DFT results

Cr incorporated on the Mo sublattice in a sheet of molybdenum ditelluride (MoTe2) (1 in 12) was studied in PBEsol, where its conduction band minimum below the vacuum level equals 3.97 eV.
Within r2SCAN, the (100) MgTl2SiSe4 surface (I-42m, tetragonal) (11.9 Å film) is found to have a conduction band minimum below the vacuum level of 4.91 eV.
The (001) surface of protactinium tetrachloride (PaCl4) (I41/amd, tetragonal) (7.5 Å film) was studied in HSE06, where its conduction band minimum below the vacuum level equals 4.14 eV.
Within WC, the (100) surface of NaMg2AlS4 (sodium magnesium aluminum sulfide) (I-42m, tetragonal) (12.0 Å film) is found to have a conduction band minimum below the vacuum level of 3.60 eV.
Within r2SCAN, the (001) surface of BaHfSe3 (Cmcm) (7.8 Å film) is found to have a conduction band minimum below the vacuum level of 3.20 eV.
A two-dimensional (2D) nanosheet of AcFBrI was studied in SOGGA (remark: doubtful), where its conduction band minimum below the vacuum level equals 3.04 eV.
the (100) Pb4GeTe5 surface (I4, tetragonal) (15.0 Å film) was studied in vdW-DF2, where its conduction band minimum below the vacuum level equals 4.05 eV.
Within PBEsol, the (010) ordered In0.5Ga0.5Sb surface (Pmc21, orthorhombic) (7.7 Å film) is found to have a conduction band minimum below the vacuum level of 4.08 eV.